Simulation summary

reaction AlHCl(a) → AlCl(a) + H(a) on Al-terminated γ-TiAl(110) | harmonic transition-state theory on RPBE//rev-vdW-DF2 (remark: no saddle was found on the path) | base-10 logarithm of the forward reaction rate constant in s⁻¹ at 200 °C: 12.1 | base-10 logarithm of the forward reaction rate constant in s⁻¹ at 300 °C: 12.4 | base-10 logarithm of the forward reaction rate constant in s⁻¹ at 400 °C: 12.6 | log10 of the backward rate constant in site⁻¹ s⁻¹ at 300 °C and unit coverages: 8.4
CH2C(C)CH2* → CH2CCH2* + C* on the Mo/N-terminated β-Mo2N(001) surface | harmonic transition-state theory on optB88-vdW//rev-vdW-DF2 (remark: the same calculation in rev-vdW-DF2 missed its lab check on barriers) | base-10 logarithm of the forward reaction rate constant in s⁻¹ at 200 °C: -6.1 | base-10 logarithm of the forward reaction rate constant in s⁻¹ at 300 °C: -2.6 | base-10 logarithm of the forward reaction rate constant in s⁻¹ at 400 °C: -0.2 | log10 of the backward rate constant in site⁻¹ s⁻¹ at 300 °C and unit coverages: -5.7
MoN(CO)₂(a) → Mo(CO)₂(a) + N(a) on the Mo(110) facet | harmonic transition-state theory on rev-vdW-DF2 (remark: this method missed its lab check on barriers) | base-10 logarithm of the forward reaction rate constant in s⁻¹ at 200 °C: 4.8 | base-10 logarithm of the forward reaction rate constant in s⁻¹ at 300 °C: 6.2 | base-10 logarithm of the forward reaction rate constant in s⁻¹ at 400 °C: 7.1 | log10 of the backward rate constant in site⁻¹ s⁻¹ at 300 °C and unit coverages: 8.4
elementary step RuCl(CO)* + * → RuCl* + CO* on Al-terminated RuAl(100) | harmonic transition-state theory on r2SCAN+rVV10//rev-vdW-DF2 (remark: the same calculation in rev-vdW-DF2 missed its lab check on barriers) | base-10 logarithm of the forward reaction rate constant in s⁻¹ at 200 °C: -5.1 | base-10 logarithm of the forward reaction rate constant in s⁻¹ at 300 °C: -2.0 | base-10 logarithm of the forward reaction rate constant in s⁻¹ at 400 °C: 0.2 | log10 of the backward rate constant in site⁻¹ s⁻¹ at 300 °C and unit coverages: 9.9